First-principles data

r2SCAN+rVV10 gives a parallel bilayer of CdI2-type ZnCl2 on HfS2 sliding from AbC AbC to AbC BcA stacking (anion positions in capital letters, lowest plane first, strained to remove the lattice mismatch) (remark: not checked against measurements; the shear stress is rough) a peak interlayer shear stress (out of AbC AbC stacking) of 299 MPa.

rev-vdW-DF2 predicts that parallel-stacked bilayer WS2 along the AbA BcB → AbA CaC sliding path (εxx = εyy = +4%, atomic planes listed from the bottom, A/B/C for anions and a/b/c for cations) (remark: not checked against measurements) has a peak interlayer shear stress of 502 MPa.

DFT (LDA) gives a parallel bilayer of CdI2-type ZnBr2 on ZrS2 sliding from AbC AbC to AbC BcA stacking (anion positions in capital letters, lowest plane first, strained to remove the lattice mismatch) (remark: not checked against measurements) a peak interlayer shear stress (out of AbC AbC stacking) of 349 MPa.